Task: estimate the r2SCAN+rVV10 result for an antiparallel bilayer of CdI2-type ZnI2 sliding from AbC AcB to AbC BaC stacking (sites lettered from the bottom, anions in capitals) (remark: not checked against measurements; rough, as the fitted sliding curve is poor; the shear stress is rough).
Answer: critical shear stress for interlayer sliding 211 MPa

Task: estimate the LDA result for a bilayer of boron phosphide on MoSSe (Se-Mo-S from the bottom) sliding from AbA Ba to AbA Cb stacking (sites lettered from the bottom, anions in capitals, strained to a common lattice) (remark: not checked against measurements).
Answer: peak interlayer shear stress (out of AbA Cb stacking) 679 MPa